First-principles data

When GaTa2C MAX phase [No. 194] (+1.5% axial strain in the [1-100] direction) is calculated with MACE-MPA-0 (machine-learned potential), the volume is 14.5 Å³ per atom. We ran GGA-PBEsol on Pd3Zn2In [P4/mmm] (-2.4% uniaxial strain along [100]) and found that its density of states within about 0.2 eV of the Fermi level is 0.331 states/eV per atom, its energy relative to the unstrained cell is -0.209 meV/atom and its uniaxial stress, positive in tension is -0.278 GPa. When molybdenum(IV) telluride [No. 187] (P = 2 GPa) is calculated with rev-vdW-DF2, the mean electron mass is 0.47 electron masses. We ran DFT-LDA on VCu3 [Pmmn] and found that its volume is 11.4 Å³ per atom. We ran r2SCAN meta-GGA on IrNi3Co6Al2 [P3m1] (remark: doubtful: it includes the strain energy of another functional's geometry) and found that its energy of formation is -0.14 eV per atom. When intermetallic Ag3Au3In2 [No. 5] (+1% biaxial strain parallel to (001)) is calculated with GGA-PBEsol, the mean in-plane stress, positive in tension is 0.917 GPa. We ran GGA-PBEsol on Hg2Zn3S4Te [No. 44] (+1.6% biaxial strain parallel to (001)) and found that its volume is 23.4 Å³ per atom. When dilithium cyanamide [No. 139] (under biaxial strain of +1% in the (001) plane, other dimensions fixed) is calculated with r2SCAN meta-GGA, the mean electron mass is 0.74 electron masses. When intermetallic VCo [No. 221] (-1.5% axial strain in the [111] direction) is calculated with r2SCAN meta-GGA, the density of states within about 0.2 eV of the Fermi level is 0.521 states/eV per atom, the mean Fermi velocity is 3.115 10⁵ m/s, the spin polarisation near the Fermi level is 68.54 %, the largest spin moment on one atom is 1.539 μB, the orbital moment of the most magnetic element is 0.040 μB and the energy relative to the unstrained cell is 2.599 meV/atom. We ran vdW-DF2 on hexagonal tricobalt nitride and found that its net moment is 0.52 μB per atom. When intermetallic MoIr3Ni2 [No. 12] is calculated with HSE06 hybrid DFT, the density of states within about 0.2 eV of the Fermi level is 0.517 states/eV per atom. We ran PET-MAD-S 1.6 (machine-learned potential) on Cd4SSe2Te [R3m] and found that its bulk modulus is 63 GPa.